Calculated properties

## Mg2MnN2 in C2/m
r2SCAN results
mean Bader effective charge QB of Mg: 1.69 e
mean Bader effective charge QB of Mn: 0.76 e
mean Bader effective charge QB of N: -2.07 e

## hexagonal Au2Zn in P63/mmc
r2SCAN results
mean Bader effective charge QB of Au: -0.34 e
mean Bader effective charge QB of Zn: 0.68 e

## orthorhombic BaSc2S4 in Cmcm
r2SCAN results
mean Bader effective charge QB of Ba: 1.47 e
mean Bader effective charge QB of Sc: 1.89 e
mean Bader effective charge QB of S: -1.31 e

## monoclinic V2Cr4Ga3C3 in C2/c
r2SCAN results
mean Bader effective charge QB of V: 1.26 e
mean Bader effective charge QB of Cr: 0.93 e
mean Bader effective charge QB of Ga: -0.46 e
mean Bader effective charge QB of C: -1.62 e

## monoclinic SrLa4Se5 in C2/m
r2SCAN+rVV10 results
mean Bader effective charge QB of Sr: 1.43 e
mean Bader effective charge QB of La: 1.55 e
mean Bader effective charge QB of Se: -1.53 e

## RbKPdAs in Ama2
r2SCAN+rVV10 results
mean Bader effective charge QB of Rb: 0.71 e
mean Bader effective charge QB of K: 0.75 e
mean Bader effective charge QB of Pd: -0.47 e
mean Bader effective charge QB of As: -0.98 e

## monoclinic C10H10Cl2 in P21
r2SCAN+rVV10 results
mean Bader effective charge QB of C: 0.01 e
mean Bader effective charge QB of H: 0.05 e
mean Bader effective charge QB of Cl: -0.32 e

## orthorhombic Sr2Ga3Ge in Pmm2
r2SCAN results
mean Bader effective charge QB of Sr: 1.37 e
mean Bader effective charge QB of Ga: -0.57 e
mean Bader effective charge QB of Ge: -1.05 e